Computed values

Q: What does r2SCAN+rVV10 with HSE06 band edges give for Cmcm AgCuS(001) on P21/c La2SiO5(100)?
A: The valence offset (film less substrate) is 2.41 eV and the conduction offset (film less substrate) is -2.71 eV.

Task: estimate the r2SCAN+rVV10 with HSE06 band edges result for Fm-3m BaSe(100) on C2/c BiO2(11-1).
Answer: valence offset (film less substrate) 1.70 eV and conduction offset (film less substrate) 2.05 eV

Task: estimate the r2SCAN+rVV10 with HSE06 band edges result for AlP(100) on a LuN(100) substrate.
Answer: valence offset (film less substrate) 0.10 eV and conduction offset (film less substrate) 1.30 eV

Task: estimate the r2SCAN+rVV10 with HSE06 band edges result for ZnSnAs₂(110) on an InGaP₂(100) [zincblende (110)] substrate (remark: not checked against measurements).
Answer: valence offset (film less substrate) 0.48 eV and conduction offset (film less substrate) -0.65 eV

Task: estimate the r2SCAN+rVV10 with HSE06 band edges result for CaF₂(110) on a Ca₃WO₆(001) substrate.
Answer: valence offset (film less substrate) -2.88 eV and conduction offset (film less substrate) 1.99 eV

Task: estimate the r2SCAN+rVV10 with HSE06 band edges result for MoSe₂(0001) on a KAs(010) substrate.
Answer: valence offset (film less substrate) -0.95 eV and conduction offset (film less substrate) -0.90 eV

Task: estimate the hybrid DFT (HSE06) result for I-42d ZnSnP2(100) on F-43m ZnSe(100), fit 2 (remark: not checked against measurements).
Answer: valence offset (film less substrate) 0.24 eV and conduction offset (film less substrate) -0.39 eV

Task: estimate the r2SCAN+rVV10 with HSE06 band edges result for AgAlS₂(110) on a PtS(112) substrate.
Answer: valence offset (film less substrate) -0.79 eV and conduction offset (film less substrate) 0.84 eV